DFT results

We ran DFT-PBE on marcasite FeS2 [Pnnm, #58] (remark: doubtful: it includes the strain energy of another functional's geometry) and found that its formation energy is -0.5 eV/atom. In experiments on it, the formation enthalpy is -169.5 kJ/mol (marcasite, 298 K).

We ran PET-OMat-S (machine-learned potential) on the (100) surface of Li4NiPdAs4 [C2/m] (12.6 Å film) and found that its surface energy is 0.2 J/m2.

We ran DFT-PBE on Co3Cu [C2/m, #12] and found that its density of states within about 0.4 eV of the Fermi level is 0.979 states/eV per atom, its spin polarisation near the Fermi level is -61.69 % and its largest spin moment on one atom is 1.606 μB.

When the (010) NaLiSb2Se4 surface [Cm, #8] (8.6 Å thick film) is calculated with PET-OMat-S (machine-learned potential), the surface energy is 0.2 J/m2.